Simulation summary

| Crystal | System | Theory | Remark | Result |
|---|---|---|---|---|
| gaseous CoMe | name: methylcobalt | binary-encounter-Bethe (BEB) theory on G0W0 levels//ωB97X-D3(BJ) | not checked against measurements | total electron-impact ionization cross section Q_ion(50 eV) 7.48 Å²; total electron-impact ionization cross section Q_ion(70 eV) 7.99 Å²; total electron-impact ionization cross section Q_ion(100 eV) 8.03 Å²; total electron-impact ionization cross section Q_ion(200 eV) 6.94 Å²; total electron-impact ionization cross section Q_ion(500 eV) 4.51 Å²; total electron-impact ionization cross section Q_ion(1000 eV) 2.87 Å² |
| amorphous InGaZnO_x (In/Ga/Zn molar ratio 2/1/2) | O atom (bonded to 2 In and 2 Zn at 2.03 to 2.18 Å), no defects, quench #5 | LAK on r2SCAN geometries | such values missed their lab check; a learned potential made the glass | C_Q(¹⁷O) -2.82 MHz |
| c-[CCCHCH(O)CH]* → CHCCCHCHO* on Ir(100) | - | harmonic transition-state theory on rev-vdW-DF2 | this method missed its lab check on barriers | log10 of the rate constant of the forward reaction in s⁻¹ at 200 °C 3.2; log10 of the rate constant of the forward reaction in s⁻¹ at 300 °C 5.1; log10 of the rate constant of the forward reaction in s⁻¹ at 400 °C 6.4; base-10 logarithm of the reverse reaction rate constant in s⁻¹ at 300 °C 0.3 |
| pristine Mo(110) | band of the Mo-C stretch of CH bonded to two C and Mo (mixed with the symmetric Mo-C stretch of CH bonded to two C and two Mo; one mode per cell) at the reacting site after the step C5H5* → C5H4* + H* (earlier: Cp is adsorbed alone), 1.1 nm² supercell | r2SCAN+rVV10 | not checked against measurements; the product may have lower forms | infrared band strength per cell for out-of-plane polarisation 0.4 km/mol |